Simulation summary

According to BEEF-vdW, NiCuTi4 (P4/mmm, #123) has a volume of 15 Å³ per atom.